First-principles data

Within HSEsol, Zn3S2Te [Imm2, No. 44] (remark: doubtful) is found to have a hole effective mass mh* harmonically averaged over directions of 0.490 m₀. LuAlO3 [Pm-3m] was studied in DFT (PBEsol), where its hole effective mass mh* harmonically averaged over directions equals 0.721 m₀. Within DFT-LDA, Bi2Sb4O8BrCl [I4/mmm, No. 139] is found to have a hole effective mass mh* harmonically averaged over directions of 0.671 m₀. KClF2 [R-3m] was studied in r2SCAN+D3(BJ)-ATM (remark: doubtful), where its hole effective mass mh* harmonically averaged over directions equals 3.271 m₀. Al4AsPSb2 [C2] was studied in rSCAN, where its hole effective mass mh* harmonically averaged over directions equals 0.297 m₀. A sheet of CdBr2 [R-3m] (3 layers) was studied in r2SCAN+rVV10 (remark: doubtful), where its hole effective mass mh* harmonically averaged over directions equals 0.909 m₀. MgBe2Zn2S5 [R3m] was studied in r2SCAN meta-GGA, where its hole effective mass mh* harmonically averaged over directions equals 0.565 m₀. AgBSe2 [P-1, No. 2] was studied in rVV10, where its hole effective mass mh* harmonically averaged over directions equals 0.388 m₀, its arithmetic mean of the Voigt and Reuss shear moduli equals 9.04 GPa, its modulus of elasticity (Hill average) equals 23.44 GPa and its νH equals 0.297. K2NaSbO4 [I-4] was studied in r2SCAN meta-GGA (remark: doubtful), where its hole effective mass mh* harmonically averaged over directions equals 8.998 m₀. Cd3ZnS3Se [Pmm2] was studied in DFT (PBEsol), where its hole effective mass mh* harmonically averaged over directions equals 0.266 m₀. A two-dimensional (2D) nanosheet of PoHgSe2 [C2/m, No. 12] (3 layers) was studied in MGGAC, where its hole effective mass mh* harmonically averaged over directions equals 0.663 m₀. Hf5SSe8Te [Cm, No. 8] was studied in vdW-DF2, where its hole effective mass mh* harmonically averaged over directions equals 0.264 m₀.